First-principles data

According to DFT-PBEsol, the band of the O-H stretch of hydrogen-bonded OH bonded to Si (the lower in wavenumber of 2 such; 7 modes per cell) on α-quartz SiO2(0001) with 9.7 geminal silanols per nm² (1.4 nm² cell) has a mean bond distance of the stretching bonds of 1.000 Å. At the r2SCAN+rVV10 level, the band of the symmetric Si-H stretch of SiH3 bonded to Ge (one mode per cell) at the reacting site after the step SiH3CH3(g) → SiH3* + CH3* (at neighbouring atoms of two dimers in one row (bare Ge and bare Ge)) on otherwise H-passivated Si(001)-(2×1) surface (2.4 nm² cell) (remark: the product may have lower forms) shows a mean bond distance of the stretching bonds of 1.485 Å and an axial component of the bond's Cartesian interatomic force constant of 16.6 eV/Å². At the r2SCAN+rVV10 level, the band of the antisymmetric N-H stretch of weakly hydrogen-bonded NH2 bonded to Si (4 modes per cell) at the reacting site after the step N-H* + MoF6 → N-MoF5* + HF on β-Si3N4(0001) functionalized with NH2 at 6.0/nm² and NH at 6.0/nm² (1.5 nm² cell) (remark: the product may have lower forms) shows a mean bond distance of the stretching bonds of 1.010 Å, an axial component of the bond's Cartesian interatomic force constant of 42.4 eV/Å² and a hydrogen-bond length from H to F or N of 2.34 Å.